Cs2S3 (Cmc2_1), (100) surface plane, film thickness 11.7 Å by PET-MAD-S 1.6 (machine-learned potential) → E_surf 0.20 J m⁻²
Al2SeS, neutral sulfur vacancy defect (VS) in a sheet, 36-atom host supercell by DFT-LDA → ionisation energy 5.79 eV
AlSc3N4 (P2_1/m), (010) surface plane, film thickness 6.2 Å by SCAN → ionisation energy 3.77 eV
AuCd-type IrMo, (100) surface plane, film thickness 11.1 Å by DFT (PBE) → mean nearest-neighbor separation 2.667 Å, film thickness measured between the outermost atomic centers 8.806 Å, minimum distance between any two atoms 2.641 Å
Ge6Si (C2/m), bismuth incorporated on the germanium sublattice (BiGe) (site 4 of 6), 1/36 substitution by r2SCAN meta-GGA → energy of substitution 1.63 eV
PtMnSb (F-43m), zinc incorporated on the platinum sublattice (ZnPt), Zn doping level: 12.5% by DFT (PBEsol) → total spin moment m_s of the cell 34 Bohr magnetons, largest local spin magnetic moment μ_spin 3.920 Bohr magnetons
GeSiC (Imm2), (010) surface plane, film thickness 3.4 Å by DFT (PBEsol) → ionisation energy 3.77 eV
Lu4S5O (C2), (100) surface plane, film thickness 4.9 Å by HSE06+D3(BJ) → ionisation energy 5.97 eV
As4S3Se3 (Cm) by PET-OMat-S+D3(BJ) (machine-learned potential) → V/N 22.0 A^3/atom
cubic HgTe (F-43m) by DFT-LDA (remark: doubtful) → isotropic aggregate V_P 2.822 km s⁻¹, polycrystalline transverse sound velocity 1.276 km s⁻¹, θ_D from the mean sound velocity 132.3 K; vs measured: longitudinal speed of sound = 2.76 km/s (298 K), Debye temperature = 141 K (sphalerite)
tetragonal ZrOS (P4/nmm), (100) surface, 3.6 Å film by SevenNet-0+D3(BJ) (machine-learned potential) → E_surf 0.72 J m⁻²
half-Heusler PtScSb, iron incorporated on the platinum sublattice (FePt), 1/8 substitution by r2SCAN meta-GGA (remark: doubtful: the moment doesn't fit the electron count, so bands are partly filled on this k-mesh) → total spin moment m_s of the cell 1.778 Bohr magnetons, largest local spin magnetic moment μ_spin 1.964 Bohr magnetons